formula, space group, functional, result
LaY2Pd2AgIn3, Amm2, r²SCAN, incompressibility 83 GPa
Sc8GaAl2, "Immm, no. 71", r²SCAN, mean Bader charge on scandium atoms 0.99 e; mean Bader charge on gallium atoms -2.54 e; mean Bader charge on aluminum atoms -2.70 e